Simulation summary

1. GaSb (gallium antimonide) (#216), Be_Ga at the Ga core of the 30° Shockley partial dislocation, Burgers vector 1/6⟨112⟩, line along ⟨110⟩, glide plane (111), core structure: glide set, with its core atoms paired along the line, one defect per 17.3 Å of line: DFT-r2SCAN nearest-neighbor distance of Be in bulk, q = -1 2.48 angstrom, Löwdin charge of Be in the bulk, charge state -1 1.29 e
2. AlAs (F-43m), Be on Al's site at the As core of the 30° Shockley partial, Burgers vector 1/6⟨112⟩, line along ⟨110⟩, glide plane (111), core structure: glide set, with its core atoms paired along the line, one defect per 16.1 Å of line: DFT-r2SCAN Be nearest-neighbour distance at the dislocation core (q = -1) 2.25 angstrom, Löwdin Q(Be), core site, charge state -1 1.38 e, distance of the lowest-energy site from the dislocation core centre, charge state -1 2.0 angstrom, percentage excess in Voronoi volume, in the pristine core, at its preferred site in charge state -1 -0.8 %